Computed values

- CoBaAsO₆ in #149: MACE-MPA-0+D3(BJ) (machine-learned potential) bulk modulus B 88 GPa
- GaIrSc in #187: GGA-PBEsol bulk modulus B 154 GPa
- Al₂GaInSb₃As in #8: GGA-PBEsol bulk modulus B 53 GPa
- LuBa₂O₃Br in #129: MACE-MPA-0+D3(BJ) (machine-learned potential) bulk modulus B 63 GPa
- ZnNiLa₂ in #225: PET-OMat-S (machine-learned potential) bulk modulus B 55 GPa
- AgLaSrS₃ in #12: GGA-PBEsol bulk modulus B 57 GPa
- ZrGe₂O₆ in #162: PET-OMAD-S (machine-learned potential) bulk modulus B 220 GPa
- Zn₂CuCa in #160: GGA-PBEsol bulk modulus B 55 GPa
- ZnPb₅Se₆ in #12: GGA-PBEsol bulk modulus B 52 GPa
- Al₄PdSi in #141: SevenNet-0 (machine-learned potential) bulk modulus B 99 GPa
- Mn₃MgSTe₃ in #5: GGA-PBEsol bulk modulus B 38 GPa
- AgCuBa₂Ge₆ in #38: PET-MAD-S 1.6 (machine-learned potential) bulk modulus B 62 GPa
- CsBaAs in P4/nmm: PET-OMat-S+D3(BJ) (machine-learned potential) bulk modulus B 17 GPa
- Mn₇TiGe₄ in #12: GGA-PBEsol bulk modulus B 167 GPa
- Ag2AlBTeSe3 in P1: PET-OMAD-S (machine-learned potential) bulk modulus B 54 GPa
- V₂BC in #38: HSE06 bulk modulus B 336 GPa
- Ag₂MgGeSe₄ in #82: GGA-PBEsol bulk modulus B 54 GPa
- Pd₅TiSb in #123: GGA-PBEsol bulk modulus B 166 GPa
- Hg₃STeSe in #9: GGA-PBEsol bulk modulus B 50 GPa
- Zn₃Au in #221: HSE06 bulk modulus B 101 GPa
- RuCuNiAl3 in P3m1: GGA-PBEsol bulk modulus B 172 GPa
- WTiSiN in Pmm2: GGA-PBEsol bulk modulus B 235 GPa
- BeMgSi₂As₄ in #82: r²SCAN bulk modulus B 74 GPa
- Zr2MoAg in P4/mmm: GGA-PBEsol bulk modulus B 133 GPa